Calculated properties

Formula	Case	Method	Remark	Desorption energy of the etch product [eV]
fluorinated m-HfO2(-111) with 18.3 F/nm²	reaction HfBr4* → Hf vacancy + HfBr4(g) at a top Hf atom (originally bonded to 6 F; already out on the surface, 6.3 Å from its lattice site), rebuilt surface structure, A_cell = 1.31 nm²	ωB97M-V//r2SCAN+rVV10	not checked against measurements; a state may be metastable; the surface has many rebuilt forms, and lower ones may exist; the surface is metastable, as it has a lower form	2.37
α-AlF3, (11-20) surface	reaction AlI3* → Al vacancy + AlI3(g) at a top Al atom (originally bonded to 5 F), cell area 1.39 nm²	r2SCAN+rVV10	not checked against measurements; a state may be metastable	2.64
SnF4 (001)	reaction Sn(NMe3)2* + 4 F* → Sn vacancy + SnF4(NMe3)2(g) at a top Sn atom (originally bonded to 6 F), cell area 1.65 nm²	RPBE//r2SCAN+rVV10	not checked against measurements; a state may be metastable	0.89
fluorinated bixbyite In2O3(111), with 3.4 F per nm²	reaction In(OH)* + 2 F* → In vacancy + InF2(OH)(g) at a top In atom (originally bonded to 3 O and 3 F), 1.78 nm² cell	r2SCAN+rVV10	not checked against measurements	6.75
CuCl (110)	reaction Cu(C2H5)* → Cu vacancy + Cu(C2H5)(g) at a top Cu atom (originally bonded to 3 Cl), cell area 1.60 nm²	rev-vdW-DF2//r2SCAN+rVV10	not checked against measurements; the whole slab distorted, so it may not be the real surface	2.11
CuI (110)	reaction Cu(py)2* + I* → Cu vacancy + CuI(py)2(g) (py = pyridine) at a top Cu atom (originally bonded to 3 I), cell area 1.52 nm²	r2SCAN+rVV10	not checked against measurements; a state may be metastable; crowded by its periodic images; includes a rearrangement of the surface; the vacancy's form may be peculiar to r2SCAN+rVV10	2.80
bare bixbyite Sc2O3(111)	reaction Sc(CF3COO)3* + 3 H* (on O) → Sc vacancy holding 3 H + Sc(CF3COO)3(g) at a top Sc atom (originally bonded to 5 O), 1.67 nm² cell	RPBE//r2SCAN+rVV10	not checked against measurements; a state may be metastable	2.17
CdF2 (111)	reaction Cd(HCOO)* + F* → Cd vacancy + CdF(HCOO)(g) at a top Cd atom (originally bonded to 7 F), cell area 1.50 nm²	HSE06-D3(BJ)//r2SCAN+rVV10	not checked against measurements; a state may be metastable	4.18
SrF2 (111)	reaction Sr(NH3)* + 2 F* → Sr vacancy + SrF2(NH3)(g) at a top Sr atom (originally bonded to 7 F), cell area 1.29 nm²	ωB97M-V//r2SCAN+rVV10	not checked against measurements	6.56
(100) ScF3 at the fivefold site	reaction Sc(OH)2* + F* → Sc vacancy + ScF(OH)2(g) at a top Sc atom (originally bonded to 5 F), cell area 1.62 nm²	rev-vdW-DF2//r2SCAN+rVV10	not checked against measurements; includes a rearrangement of the surface; the vacancy's form may be peculiar to r2SCAN+rVV10	5.28
MgF2 (110)	reaction Mg(NH2)* + F* → Mg vacancy + MgF(NH2)(g) at a top Mg atom (originally bonded to 5 F), cell area 1.58 nm²	HSE06-D3(BJ)//r2SCAN+rVV10	not checked against measurements; a state may be metastable	5.44
HfF4 (100)	reaction Hf(tfac)2* + 2 F* → Hf vacancy + HfF2(tfac)2(g) (tfac = trifluoroacetylacetonate) at a top Hf atom (originally bonded to 6 F), cell area 1.52 nm²	r2SCAN+rVV10	not checked against measurements; a state may be metastable	4.19
MgCl2 (10-14)	reaction Mg(CNCH3)* + 2 Cl* → Mg vacancy + MgCl2(CNCH3)(g) at a top Mg atom (originally bonded to 5 Cl), cell area 1.56 nm²	rev-vdW-DF2//r2SCAN+rVV10	not checked against measurements	2.88
LaF3(0001)	reaction La(tfac)2* + F* → La vacancy + LaF(tfac)2(g) (tfac = trifluoroacetylacetonate) at a top La atom (originally bonded to 9 F), 1.33 nm² cell	HSE06-D3(BJ)//r2SCAN+rVV10	not checked against measurements; a state may be metastable	5.39
bare CoO(100)	reaction CoCl2(PMe3)* + 2 H* (on O) → Co vacancy holding 2 H + CoCl2(PMe3)(g) at a top Co atom (originally bonded to 5 O), 1.42 nm² cell	HSE06-D3(BJ)//r2SCAN+rVV10	not checked against measurements; a structure isn't fully relaxed; another spin state is close in energy; includes a rearrangement of the surface	3.14
CuCl2 (001)	reaction Cu(NH2)* + Cl* → Cu vacancy + CuCl(NH2)(g) at a top Cu atom (originally bonded to 4 Cl), cell area 1.67 nm²	HSE06-D3(BJ)//r2SCAN+rVV10	not checked against measurements; a lower magnetic state may exist; its electronic state is in doubt	3.66
LaCl3 (10-10)	reaction La(OH)3* → La vacancy + La(OH)3(g) at a top La atom (originally bonded to 8 Cl), cell area 1.96 nm²	RPBE//r2SCAN+rVV10	not checked against measurements	3.27